First-principles data

a-SiO$_2$ with 4.1 surface OH sites per nm², etch step (*O)3SiF + ClF3(g) → (*O)2SiF2 + *OClF2 (ClF3 breaking the Si-O back bond), cleavage of the 1.63 Å bond of the Si initially coordinated by F at 1.59 Å and O at 1.60, 1.61 and 1.63 Å, cell area 1.45 nm² / transition-state theory on HSE06-D3(BJ)//r2SCAN+rVV10 (remark: r2SCAN+rVV10 missed its lab check on barriers; a lower path may exist; one patch of a glass that a learned potential made; one site of one small amorphous model; the reference surface relaxed to a lower form; the surface is metastable, as it has a lower form) / decadic logarithm of the barrier-crossing frequency per vacant site in s⁻¹ from the gas at 1 Torr and 25 °C: -7.7 / decadic logarithm of the barrier-crossing frequency per vacant site in s⁻¹ from the gas at 1 Torr and 250 °C: -4.2 / decadic logarithm of the barrier-crossing frequency per vacant site in s⁻¹ from the gas at 1 Torr and 600 °C: -2.1 / log10 k (k in s⁻¹, reaction from the adsorbed state, 25 °C): -4.6 / log10 k (k in s⁻¹, reaction from the adsorbed state, 250 °C): 2.6 / log10 k (k in s⁻¹, reaction from the adsorbed state, 600 °C): 6.4
(2×1)-reconstructed Si(100) surface with each dimer atom capped by a single F, etch step F2(g) → F (on a further Si and a further Si) + F (on a further Si), with the surface's Si-Si parted (the first reaction of F2 near the Si-O back bond of (*O)2(*SiF)SiF; O inserted in two of its back bonds), cell area 1.18 nm² / transition-state theory on HSE06-D3(BJ)//r2SCAN+rVV10 (remark: r2SCAN+rVV10 missed its lab check on barriers; another bond may react more easily; the saddle may be that of another motion) / decadic logarithm of the barrier-crossing frequency per vacant site in s⁻¹ from the gas at 1 Torr and 25 °C: 3.0 / decadic logarithm of the barrier-crossing frequency per vacant site in s⁻¹ from the gas at 1 Torr and 250 °C: 3.3 / decadic logarithm of the barrier-crossing frequency per vacant site in s⁻¹ from the gas at 1 Torr and 600 °C: 3.6
H-covered Ge(111), reaction PH3(g) + H* → PH2* + H2(g) (exchange with a surface group; the two bonds swap partners) at a surface Ge atom, 1.25 nm² cell / transition-state theory on HSE06-D3(BJ)//r2SCAN+rVV10 with a CCSD(T) cluster correction (remark: not checked against measurements) / log10 of the number of barrier crossings per second per free site from the gas at 1 Torr, 300 °C: -15.8 / log10 of the number of barrier crossings per second per free site from the gas at 1 Torr, 400 °C: -12.9 / log10 of the number of barrier crossings per second per free site from the gas at 1 Torr, 500 °C: -10.8 / log10 of the surface reaction rate constant in s⁻¹, starting from the adsorbed state, at 300 °C: -8.3
Cl/Si(001)-(2×1) surface, reaction GeCl2(g) + Cl* → GeCl3* (insertion in a surface bond) at a surface Ge atom next to Si, cell area 2.36 nm² / transition-state theory on RPBE//r2SCAN+rVV10 (remark: not checked against measurements) / log10 of the number of barrier crossings per second per free site from the gas at 1 Torr and 400 °C: -9.1 / log10 of the number of barrier crossings per second per free site from the gas at 1 Torr and 600 °C: -6.7 / log10 of the number of barrier crossings per second per free site from the gas at 1 Torr and 800 °C: -5.2 / log10 of the number of barrier crossings per second per free site from the gas at 1 Torr and 1000 °C: -4.1